* amorphous Ga₂O₃, Ga atom (bonded to 4 O; 3.11 Å from the defect) at interstitial H (charge +1; as a hydroxyl; nearest metals Ga at 2.4 Å, Ga at 2.7 Å, Ga at 3.1 Å, Ga at 3.3 Å and Ga at 3.3 Å): r²SCAN (remark: not checked against measurements; a learned potential made the glass; without the cell's charged background, about 0.2 eV higher per unit of positive charge; with the core hole its sign may differ) initial-state Ga 1s binding-energy shift (relative to its element's mean in the defect-free film) -0.14 eV, initial-state Ga 1s binding-energy shift (relative to the same atom without the defect) 0.09 eV
* reaction Rh(C2H4)2(acac)* → Rh(CH3C(O)CHC(CH2)O)(C2H4)2* + H* on Rh(111) precovered with 15.9 Si per nm², 1.57 nm² cell, acac: acetylacetonate: harmonic transition-state theory on r2SCAN+rVV10//rev-vdW-DF2 (remark: the same calculation in rev-vdW-DF2 missed its lab check on clean surfaces' barriers; the slab's lower magnetic state isn't used) log10 of the forward rate constant in s⁻¹ (200 °C) -5.9, log10 of the forward rate constant in s⁻¹ (300 °C) -2.7, log10 of the forward rate constant in s⁻¹ (400 °C) -0.5, log10 of the backward rate constant in s⁻¹ (300 °C, per site at unit coverages) -17.7, log10 of the reaction probability per collision from the gas (300 °C) -12.2
* Al vacancy near the interface of pseudomorphic Al₀.₂₅Ga₀.₇₅N on GaN(0001), 3.5 Å into the Al0.25Ga0.75N from interface 2, the N face, (000-1), of GaN against Al0.25Ga0.75N, at a site bonded to 4 N: HSE (remark: one site in one model; this method missed its lab check) vertical level above valence band of GaN (charge -1 to -2) 2.35 eV, relaxation energy after the vertical transition (charge -1 to -2) 0.59 eV, vertical level above valence band of GaN (charge -2 to -1) 1.25 eV, relaxation energy after the vertical transition (charge -2 to -1) 0.51 eV, mass-weighted displacement ΔQ between the charge states (-1/-2) 1.7 amu^½ Å
* c-C(CH₂CH₃)(SiI₃)CHCHCHCH on CoSi₂(110) with mixed Co/Si termination: rev-vdW-DF2 (remark: this method missed its lab check) adsorption energy (negative if bound) -1.22 eV, formation energy (against CH4(g), SiH4(g), HI(g) and H2(g)) 3.78 eV
* In_i near the a-Al₂O₃/a-InGa₃Zn₂O₈ interface, 4.9 Å into the amorphous Al2O3 from interface 2, bonded to 5 O at charge +3, bonded to 2 O at charge +1: HSE (remark: one site in one model; one charge is only metastable; includes a wider rearrangement of the stack; the defect moves or rebonds away from this site; this method missed its lab check; includes rebonding) vertical level above valence band of amorphous InGa3Zn2O8 (charge +2 to +3) 1.10 eV, relaxation energy after the vertical transition (charge +2 to +3) 2.08 eV, mass-weighted displacement ΔQ between the charge states (+3/+2) 11.6 amu^½ Å
* C2H6 adsorbed on Al-terminated D023-ZrAl3(110): rev-vdW-DF2 (remark: this method missed its lab check) adsorption energy (negative if bound) -0.21 eV, formation energy (against CH4(g) and H2(g)) 0.50 eV
* GeH₄ at the clean hexagonal La₂O₃(0001) surface, coverage 0.83 per nm², intact: RPBE-D3//r2SCAN+rVV10 (remark: not checked against measurements) adsorption energy (negative if bound) -0.27 eV
* elementary step SiHI₂* → SiI₂* + H* on RuSi(110) (CsCl structure, Ru/Si termination) precovered with 10.3 Si nm⁻², 0.97 nm² cell: RPBE//rev-vdW-DF2 (remark: the saddle has no imaginary mode on a rigid slab; the barrier may be too low, as DFT didn't follow the whole path) activation barrier from the adsorbed reactant 0.99 eV, reverse activation barrier from the separately adsorbed products 1.68 eV, energy of the transition state less that on the clean surface, both relative to the gas 1.13 eV